First-principles data

Crystal; Symmetry; System; Functional; Result
zirconium cobalt trihydride (ZrCoH₃); Cmcm; (1 0 0) surface, 5.3 Å thick film; DFT-PBE; "distance between the film's outermost nuclei 3.980 Å; shortest distance between two atoms 1.599 Å"
LuScSi₂O₇; C2; neutral Si monovacancy (VSi), 33-atom cell, chemical potentials of the pure elements; MACE-MPA-0 (machine-learned potential); formation energy 14.80 eV
ordered Hf₀.₅Ti₀.₅SeTe; P3m1; P incorporated on the Te sublattice (PTe) (next to 3 Ti), on 1 of 8 sublattice sites; PBE+D3(BJ); substitution energy 0.89 eV
MgCd₃Zn₂O₆; P3m1; neutral O monovacancy (VO) (site 3 of 6), 36-atom cell, chemical potentials of the pure elements; DFT-r2SCAN; formation energy 3.61 eV